Calculated properties

With rev-vdW-DF2, we obtain for trigonal Al₂Ga₂N₃P (space group P3m1, #156) ((0001) plane strained biaxially by +0.8%) a volume of 13 Å3/atom.

With r²SCAN-L, we obtain for rhombohedral Ti₂Fe₃P₂ (titanium iron phosphide) (space group R3m, #160) (lattice fixed to that of Ti₂Ru₃P₂) a theoretical bandgap of 0.6 eV.

Calculations on KRb3Sr4Bi4 (space group I4mm) (+1.2% biaxial strain in the (001) plane) with MN15 yield a theoretical bandgap of 1.8 eV.

With DFT-PBEsol, we obtain for monoclinic Zr₃HfSi₄ (zirconium hafnium silicide) (space group Pm, #6) a volume of 17 Å3/atom.